A tin vacancy in tetragonal rutile SnO2 (charge -1, spin 1/2, about C1 symmetry, nucleus: Sn with 6 O at 1.95 to 2.10 Å, 4.43 Å from the atom with the most spin) was studied in r²SCAN on HSE06 geometries (remark: the state is in doubt; the isotropic part lacks core polarization), where its ¹¹⁹Sn isotropic hyperfine parameter equals 21.8 MHz and its anisotropic ¹¹⁹Sn hyperfine coupling constant b (A∥ = a + 2b) equals -0.30 MHz.